Simulation summary

When the reaction MoOCl4 → MoOCl3* + Cl* at a full inhibitor layer of butylphosphonic acid (bound by BuPO3H2 → PC4H10O3* + ½ H2; 5.4 per nm²) on bare tungsten(110) (cell footprint 1.48 nm², gas pressure set to 10 Pa) is calculated with transition-state theory on optB88-vdW//r2SCAN+rVV10 (remark: not checked against measurements; each molecule is taken to wait as the bound ion; from a constrained structure, not a true saddle; the adsorbed precursor is ionized, so this holds only at about one per cell; the inhibitors move aside, over an unknown barrier; the top may be a constrained point on the way into the layer; with estimated vibrations), the Ea(from adsorbed state, 400 °C) in the Arrhenius rate law is 1.61 eV, the log10(k/s⁻¹) from the adsorbed state at 400 °C is 0.1 and the log10 of the site-normalised forward rate (s⁻¹) at 400 °C, reverse step neglected is 0.1. When the gas-phase oxidative addition CuCp + Si2H6 → Cu(SiH3)2Cp is calculated with ωB97M-V//ωB97X-D3(BJ), the κ_Eck at 100 °C for the highest-lying TS is 1, the κ_Eck at 200 °C for the highest-lying TS is 1, the κ_Eck at 300 °C for the highest-lying TS is 1 and the κ_Eck at 400 °C for the highest-lying TS is 1. When the gas-phase dissociative electron attachment e⁻ + [AlMe2Cl]2 → AlMe2Cl⁻ + AlMe2Cl is calculated with ωB97M-V//ωB97X-D3(BJ) (remark: not checked against measurements), the reaction threshold energy from thermochemistry at 0 K is 1.10 eV. When the reaction O-H* + Mo(C6H6)2 → O-Mo(C6H6)(C6H6·H)* at a full inhibitor layer of acetic acid (bound by AcOH + OH* → C2H3O2* + H2O; 3.4 per nm²), less one molecule per cell, on amorphous SiO₂ with 4.1 OH per 100 Å² of surface (cell footprint 1.45 nm², gas pressure set to 10 Pa) is calculated with transition-state theory on rev-vdW-DF2//r2SCAN+rVV10 (remark: not checked against measurements; an unconfirmed saddle; one patch of a glass that a learned potential made; the slab has a lower form; with estimated vibrations), the log10(k/s⁻¹) from the adsorbed state at 250 °C is -3.2. We ran DFT (r2SCAN) on Mg segregated at the Σ9 (221)[11̄0] symmetric tilt grain boundary in fcc Cu (replacing copper 0.5 Å from the grain-boundary plane, one solute atom for every 0.77 nm²) (remark: this method missed its lab check) and found that its segregation energy ΔE_seg from a bulk Cu substitutional site (negative if bound) is 0.06 eV. We ran rev-vdW-DF2 on *MoF₅ → *MoF₄ + *F over Mo(111) (remark: this method missed its lab check; it probably has a faster way to split; no saddle, as the path falls straight to the products; a reactant or product has no intact minimum; further bonds break past the saddle) and found that its forward barrier on the proposed reaction coordinate, measured from the adsorbed reactant is 0.10 eV and its Ea,app along the proposed path (gas-phase reactant as reference) is -4.85 eV. When a C atom (in C6H16HfN2; bonded to 3 H and C; one of 2 alike) of the adsorbed product of the step O-H* + O-Hf(NEtMe)3* → (O)2Hf(NEtMe)2* + HNEtMe (earlier: Hf(NEtMe)4 binds at O-H and loses NEtMe as HNEtMe) on dimerized Si(100) (2×1) fully covered by OH/H pairs, one per dimer, with the OH groups in line along one side of the row (surface concentration Γ = 0.85 nm⁻²) is calculated with r2SCAN ΔSCF on r2SCAN+rVV10 geometries (remark: not checked against measurements; the product may have lower forms), the C 1s BE shift referenced to C attached to 3 H and one C in TEMAHf vapor is -0.71 eV, the initial-state part of the C 1s shift (relative to C bonded to 3 H and C in gaseous Hf(NEtMe)4) is 0.34 eV and the final-state (screening) part of the C 1s shift (relative to C bonded to 3 H and C in gaseous Hf(NEtMe)4) is -1.05 eV. We ran PBEsol (partly with r2SCAN force constants) + T-matrix and Boltzmann transport on Cd on C's site in 3C-SiC (space group F-43m) (charge +4, no free-carrier scattering, 1e20 defects/cm³) (remark: the same calculation in r2SCAN missed its lab check on dopants that give free carriers; the defect's scattering is probably a little low; from a small supercell, whose images affect the defect strongly) and found that its lattice thermal conductivity (LTC) at T = 200 K is 183 W/mK, its lattice thermal conductivity (LTC) at T = 400 K is 126 W/mK and its lattice thermal conductivity (LTC) at T = 600 K is 95.4 W/mK. We ran r2SCAN+rVV10 on one HCl molecule in hydrogenated amorphous silicon carbonitride (SiCN:H) with 21% H (modelled as Si46N32C26H28) (remark: not checked against measurements; the glass is a bond-switching model; for the intact gas, which may also react with the glass; may be too low, as a cell with no path isn't counted) and found that its barrier to permeation (highest point of the easiest path through the glass, relative to the free gas, median from one cell) is 0.84 eV and its barrier to permeation with zero-point energy (highest point of the easiest path through the glass, relative to the free gas, median from one cell) is 0.88 eV. We ran rev-vdW-DF2//r2SCAN+rVV10 on the reaction O-H* + Hf(NMe2)4 → O-Hf(NMe2)3* + HNMe2 (first ligand exchange) on amorphous InGaZnO₄ with 6.9×10¹⁴ OH/cm² (1.16 nm² surface cell) (remark: r2SCAN+rVV10 missed its lab check on barriers; a barrierless path may exist; a higher saddle may lie on the way; a lower path may exist; one patch of a glass that a learned potential made) and found that its transition state energy with respect to the isolated reactants is -1.13 eV, its energy barrier of the reverse surface reaction, from adsorbed products is 1.09 eV and its max(Ej − Ei) over all states i and later states j of the reaction path, including the desorbed state is 0.81 eV. We ran DFT (r2SCAN) on fcc lanthanum metal (space group Fm3̄m) (r2SCAN-relaxed structure) (remark: the structure isn't fully relaxed; the lattice has imaginary phonons at 295 K in one or more functionals) and found that its product of bulk resistivity and electron mean free path, ρ₀λ, for constant mean free path is 8.10 ×10⁻¹⁶ Ω m². We ran r2SCAN + T-matrix and Boltzmann transport on a Pd-on-Al substitution (Pd_Al) in aluminium nitride (AlN) (charge q = 0, 2S = 3, n_def = 1×10²⁰ cm⁻³, T = 300 K, BTE-RTA) (remark: this method missed its lab check; leaves out scattering by the defect's spin or reorientation) and found that its cut-off frequency below which phonon modes account for 50% of the lattice heat conduction is 6.1 THz and its phonon mean free path Λ corresponding to a normalized cumulative thermal conductivity of 50% is 67 nm. When gaseous WCl(NH2) (name: amidochlorotungsten) is calculated with ωB97X-D3(BJ) (remark: a ground state's spin is unsure), the ZPE correction is 0.710 eV, the ω_min (harmonic) is 82 cm^-1 and the highest harmonic frequency is 3618 cm^-1. We ran DD-r2SCAN on a Cd-on-Si substitution (Cd_Si) in beta-trisilicon tetranitride (space group P6₃/m) (most favourable atomic arrangement for each defect charge) (remark: not checked against measurements) and found that its ε(2−/−) − Ev is 2.06 eV, its pressure coefficient of the energy separation from the VBM up to the (-1/-2) level is 2 meV/GPa and its pressure derivative of the (-1/-2) level depth below the conduction-band minimum is 12 meV/GPa. We ran DFT (PBEsol) on Pca2₁ HfO₂ with 3.12% Sr on cation sites, compensated by vacancies on 1.56% of O sites (ε = -2% (biaxial), (001) film, Hf₃₁SrO₆₃ SQS supercell, uniform P reversal, oxygen moving across the cation planes via a Pbcm structure) (remark: not checked against measurements) and found that its polarization reversal barrier is 141.0 meV per formula unit, its energy of the switched state relative to the initial state, with the dopant sites unchanged is -0.2 meV per formula unit and its half of the polarisation reversal 2P_s along the c-axis is 64.7 μC/cm². When the aqueous conversion of [Mn(OH)3(H2O)3] (octahedral, quintet) to [Mn(OH)3(H2O)] (square planar, quintet) (any H2O consumed or released counted as liquid water) is calculated with LC-ωPBE-D3(BJ)/SMD//B3LYP-D4 with no outer waters (remark: not checked against measurements), the standard-state Gibbs free energy change (25 °C) is 4.1 kJ/mol. We ran r2SCAN+SOC on hexagonal Ni₃Sn (remark: not checked against measurements) and found that its square of the intraband plasma energy along the a axis is 10.9 eV² and its square of the intraband plasma energy along the c axis is 26.0 eV². When SiF₂I₂* on Si-terminated TiSi₂(021) (C49 phase, cell with a < c < b) is calculated with rev-vdW-DF2, the r(F–Si) within the adsorbate is 1.59 angstrom and the r(Si–I) within the adsorbate is 2.43 angstrom. When lutetium cobalt carbide (LuCoC₂) (space group Amm2) (relaxed using the r2SCAN functional, a the shortest axis and c the longest) is calculated with LAK, the ρλ along the a axis at constant λ is 13.1 ×10⁻¹⁶ Ω m², the resistivity–mean free path product for transport along b, constant-λ approximation is 34.9 ×10⁻¹⁶ Ω m², the c-axis ρ₀λ figure of merit in the constant-mean-free-path approximation is 29.8 ×10⁻¹⁶ Ω m² and the ρ×λ figure of merit (constant mean free path, from the isotropic average of the conductivity tensor) is 21.7 ×10⁻¹⁶ Ω m². When Sc(MeCp)2 adsorbed on Al/Sc-terminated Al3Sc(111) is calculated with r2SCAN+rVV10//rev-vdW-DF2 (remark: the same calculation in rev-vdW-DF2 missed its lab check), the formation energy E_f with respect to solid scandium and gaseous CH₄ and H₂ is 10.32 eV. We ran a collision-limit estimate on CCSD(T)//PBE0-D3(BJ) on the gas-phase reaction GaH3(AsH3) → GaH3 + AsH3 (remark: not checked against measurements) and found that its upper-bound log10 k(p→∞) at 200 °C, with k in s⁻¹ is 11.9, its upper-bound log10 k(p→∞) at 300 °C, with k in s⁻¹ is 12.6 and its upper-bound log10 k(p→∞) at 400 °C, with k in s⁻¹ is 13.0. We ran rev-vdW-DF2 on CH₃C(N)NH* on Co(0001) (remark: this method missed its lab check) and found that its formation energy E_f with respect to gaseous CH₄, NH₃ and H₂ is 1.68 eV. We ran r2SCAN+rVV10 on rescaled rev-vdW-DF2 geometries on Mo in place of one Co atom 0.7 Å below the Si-terminated CoSi2(111) surface (remark: the same calculation in rev-vdW-DF2 missed its lab check on pure metals; the thin clean slab is slightly more stable with its upper planes slid) and found that its E_sub (Mo from Mo(s), Co to FM Co(s)) is 1.52 eV. When butanethiol adsorbed on bare Pt(111) (1.07 nm² cell) is calculated with transition-state theory on optB88-vdW//r2SCAN+rVV10 (remark: not checked against measurements; its electronic state is in doubt), the Arrhenius activation energy for molecular desorption (250 °C) is 1.66 eV, the log10(k_des/s⁻¹) for molecular desorption at 150 °C is -1.9, the log10(k_des/s⁻¹) for molecular desorption at 250 °C is 2.0, the log10(k_des/s⁻¹) for molecular desorption at 350 °C is 4.5 and the log10(k_des/s⁻¹) for molecular desorption at 450 °C is 6.3. We ran r2SCAN+rVV10 on polar orthorhombic (Pca21) Hf0.5Zr0.5O2 with Ce on 6.25% of the cation sites ((001) film at -1% biaxial strain, one quasi-random Hf15Zr15Ce2O64 cell, uniform polarization reversal with oxygen crossing the cation planes, through Pbcm) (remark: this method missed its lab check; real films switch at far lower fields) and found that its Ec (intrinsic, max. path slope, forward) is 16.5 MV/cm and its homogeneous-switching coercive field from the path's steepest slope, backward is 16.7 MV/cm. When an O vacancy near the interface of Al2O3 on Si(001) (0.2 Å into the amorphous Al2O3 from interface 1, the upper (001) face of Si against Al2O3, total charge 0, reaction: among the atoms of the O vacancy + H2, a step that breaks Si-Si, Al-O, O-Al, O-Al and H-H and forms Si-H, Si-H, Si-H and Al-H) is calculated with hybrid DFT (HSE06) (remark: one path at one site in one model; not checked against measurements), the EIS relative to neutral site + H₂(g) is 0.31 eV and the energy of the final state with respect to the neutral site plus free H₂ is 0.90 eV. We ran r2SCAN with half a core hole on an O atom (neighbours In at 2.16 Å (which has 6 O), In at 2.17 Å (6 O), In at 2.25 Å (5 O), In at 2.45 Å (6 O)) in amorphous multicomponent oxide with In, Ga and Zn cations in a mole ratio of 4:1:1 (quenched structure 3, no defects, broadening of 1 eV, energy axis shifted so the ZnO peak matches experiment) (remark: such values missed their lab check; a learned potential made the glass) and found that its O K-edge XANES onset energy at σ = 0.25 Mb is 531.06 eV, its O K-edge XAS centroid (528–548 eV) is 538.06 eV, its position of the 1st of 3 absorption peaks at the O K edge is 533.1 eV, its O K-edge absorption peak energy (2nd of 3 peaks) is 538.4 eV and its E_peak (O K-edge absorption, peak 3 of 3) is 544.4 eV. When an O atom (bonded to 1 Ga and 2 Zn; 3.87 Å from the defect) at an O vacancy (charge +2; the missing O was bonded to 4 Zn; nearest metals Zn at 2.0 Å, Zn at 2.1 Å, Zn at 2.2 Å, Zn at 2.8 Å and Zn at 3.3 Å) in amorphous In-Ga-Zn oxide (In:Ga:Zn = 1:1:4) is calculated with DFT (r2SCAN) (remark: not checked against measurements; a learned potential made the glass; without the cell's charged background, about 0.2 eV higher per unit of positive charge; with the core hole its sign may differ), the O 1s binding energy shift in the initial-state approximation, relative to the O mean in the pristine film is -0.55 eV and the O 1s binding energy shift without final-state effects, relative to the same atom in the absence of the defect is -0.01 eV. When an m-ZrO₂ (010) slab in vacuum (P21/c, 6 cation layers) (biaxial strain ε = -3%, bare surfaces) is calculated with LDA on r2SCAN+rVV10 geometries (remark: not checked against measurements), the surface energy per unit area (mean of both faces, relative to the equally strained crystal) is 1.57 J m⁻², the energy relative to the unstrained bulk monoclinic (P21/c) phase is 427.5 meV per cation, the parent-crystal energy at the film's strain, referenced to the bulk monoclinic P21/c phase at zero strain is 15.5 meV per cation and the absolute vacuum-level difference between the two surfaces is 0.00 eV. We ran scalar-relativistic ωB97M-V on a free pair of neutral magnesium and strontium atoms (head-on impact, CM-frame energies, lowest electronic state obtained) (remark: not checked against measurements) and found that its minimum approach distance at an energy of 1 eV is 2.854 angstrom, its minimum approach distance at an energy of 3 eV is 2.389 angstrom, its minimum approach distance at an energy of 10 eV is 1.746 angstrom, its minimum approach distance at an energy of 30 eV is 1.359 angstrom, its minimum approach distance at an energy of 100 eV is 0.996 angstrom and its minimum approach distance at an energy of 300 eV is 0.718 angstrom. We ran optB86b-vdW on an antiparallel bilayer of WSi2N4 on MoSi2N4 midway between AbBcBbA BaAcAaB and AbBcBbA CbBaBbC stacking (atomic planes listed from the bottom, A/B/C for anions, layers strained to share one in-plane unit cell) (remark: not checked against measurements; sensitive to the choice of valence shells) and found that its energy relative to AbBcBbA BaAcAaB stacking is 31.91 meV per unit cell and its d_int (distance between the layers' facing atomic planes) is 3.078 angstrom. We ran HSE06 on r2SCAN geometries on an extra Cs atom in organosilicate glass (SiCOH) with CH2 as a quarter of its bridges (Fermi level at mid-gap) (remark: not checked against measurements; the glass is a bond-switching model) and found that its lowest-energy charge state is 1 e.